Task: estimate the HSE06+D3(BJ) result for S on O's site near the interface of amorphous HfO2 on monolayer MoS2 (1.4 Å into the amorphous HfO2 from interface 2, at a site bonded to 4 Hf) (remark: one site in one model; a metastable level; includes a wider rearrangement of the stack; this method missed its lab check).
Answer: +1/0 transition energy above the valence-band top of single-layer MoS₂ 1.00 eV, EC − ε(+1/0) for monolayer MoS₂ 1.12 eV, +1/0 trap level above the valence band edge of amorphous HfO₂ 1.91 eV and trap depth below the conduction band of amorphous HfO₂, +1/0 transition 3.65 eV

Task: estimate the HSE06+D3(BJ) result for an interstitial H atom close to the interface of amorphous Al₂O₃ with single-layer MoS₂ (depth of 5.7 Å in amorphous Al₂O₃ from interface 2, 1 O neighbor(s) in charge state +1, 2 Al neighbor(s) in charge state -1) (remark: one site in one model; a metastable level; this method missed its lab check).
Answer: 0/-1 transition energy above the valence-band top of single-layer MoS₂ 0.33 eV, EC − ε(0/-1) for monolayer MoS₂ 1.79 eV, 0/-1 trap level above the valence band edge of amorphous Al₂O₃ 1.20 eV and trap depth below the conduction band of amorphous Al₂O₃, 0/-1 transition 4.24 eV

Task: estimate the HISS result for an O vacancy near the interface of amorphous SiO₂ on single-layer MoS₂ (2-coordinated site (all Si) in amorphous SiO₂, 5.5 Å away from interface 2) (remark: one site in one model; one charge is only metastable; the same calculation in HSE06 missed its lab check).
Answer: +1/0 transition energy above the valence-band top of single-layer MoS₂ -1.65 eV